First-principles data

- ZnSc2S4 thiospinel: DFT (r2SCAN) cell volume per atom 20.6 Å3/atom
- O21 Sc4 Si6 Y2 in C2/m, no. 12: fully quasi-harmonic phonons in HSE06 (with r²SCAN's k-mesh correction) mean linear thermal expansivity at room temperature from fully quasi-harmonic HSE06 phonons 2.8 10⁻⁶/K
- cubic Sc2O3: hybrid DFT (HSE06) HSE06 BTE lattice thermal conductivity κ_L in the best-conducting direction at room temperature 14.25 W/(m·K)
- Ag1 Ca8 Pd7 in Pm-3m, no. 221, spin-orbit: if heavy: phonons alone in r²SCAN, at 300 K r2SCAN electron-phonon resistivity at room temperature, SOC-corrected where applicable 10.89 micro-ohm cm, electronic mean free path ℓ at room temperature from r²SCAN, with any spin–orbit coupling correction included 20.0 nm
- Ni9In7Ga2 in P6/mmm, pair: Ga In: a learned potential, in random cells that it relaxed and DFT didn't ordering energy ΔE_ord from a machine-learned interatomic potential, in cells optimised with that potential and not with DFT -7 meV/atom
- Bi1 Na1 Pb1 Se3 in Imm2, no. 44: hybrid DFT (HSE06) calculated electronic band gap 0.66 eV
- P2 Sr1 Th1 in I4_1/amd, no. 141: r²SCAN+rVV10 min. optical phonon freq. (Γ point) 76 cm-1, wavenumber of the highest vibrational mode at the Brillouin zone center with TO–LO splitting 306 cm-1, average frequency of the IR-active modes 146 cm-1
- C3 Ta4 in C2/m, no. 12, spin-orbit: if heavy: the Boltzmann equation for a metal (on r²SCAN's electron-phonon coupling, with PBEsol's spin-orbit correction) r2SCAN electron-phonon resistivity at room temperature, SOC-corrected where applicable 29.36 micro-ohm cm, phonon-limited resistivity at room temperature along the most conductive direction (r2SCAN, with any spin-orbit correction) 25.49 micro-ohm cm, maximum-to-minimum directional resistivity ratio from r2SCAN with any spin-orbit coupling correction 1.29, electronic mean free path ℓ at room temperature from r²SCAN, with any spin–orbit coupling correction included 5.7 nm, electron momentum relaxation time at room temperature (Drude model) 9.8 fs, electrical resistivity of a square nanowire 8 nm wide at room temperature (r2SCAN, with any SOC correction) 39.6 micro-ohm cm